Simulation summary

N12 run on Cs2Rb3KAt6 (space group Cm) finished: volume = 56.8 Å³ per atom